First-principles data

According to vdW-DF2, copper incorporated on the cadmium sublattice (Cu_Cd) in perovskite cadmium metastannate (1 out of 8) has a cell spin magnetic moment of 1 Bohr magnetons and a largest local magnetic moment (spin contribution) of 0.557 Bohr magnetons.
At the PBE+D3(BJ) level, scandium incorporated on the molybdenum sublattice (Sc_Mo) in 2H-molybdenum disulfide (+0.75% biaxial strain in the (0001) plane, 1/8 doping) (remark: doubtful) shows a cell spin magnetic moment of 0.156 Bohr magnetons and a largest local magnetic moment (spin contribution) of 0.022 Bohr magnetons.
According to PBE+D3, boron incorporated on the silicon sublattice (B_Si) (site 1 of 2) in ordered Ge0.25Si0.75O2 (P-4) (1 out of 6) has a cell spin magnetic moment of 1 Bohr magnetons and a largest local magnetic moment (spin contribution) of 0.273 Bohr magnetons.
At the PBEsol level, nitrogen incorporated on the oxygen sublattice (N_O) (site 5 of 6) in ordered Sn0.5Si0.5O2 (P2) (with 8.33% nitrogen) shows a cell spin magnetic moment of 1 Bohr magnetons and a largest local magnetic moment (spin contribution) of 0.488 Bohr magnetons.